HSE06 on r2SCAN geometries gives an In atom (neighbours O at 2.07, 2.08, 2.14, 2.17, 2.28 and 2.35 Å; nearest metal Zn at 2.90 Å; 3.81 Å from the defect) at interstitial H (charge 0; as H on metal; nearest metals Zn at 1.8 Å, In at 2.2 Å, In at 3.0 Å, Zn at 3.1 Å and Zn at 3.3 Å) in reduced-density amorphous InGaZnO₄ (ρ = 5.53 g cm⁻³) (remark: a learned potential made the glass; the structure isn't a minimum in HSE06; this form is never the stable one in HSE06) a net s spin on the atom (in its PAW sphere) of -0.002 electrons, a net p spin on the atom (in its PAW sphere) of -0.001 electrons and a net d spin on the atom (in its PAW sphere) of 0.001 electrons.